Computed values

Task: estimate the LDA result for WPtS2Se2 [C2/m].
Answer: density of electronic states g(E) within roughly 0.2 eV on either side of the Fermi level 0.451 states/eV per atom

Task: estimate the MS2 result for a two-dimensional (2D) nanosheet of Mo2S3Se (+1.2% biaxial strain in its plane) (remark: doubtful).
Answer: EA 4.8 eV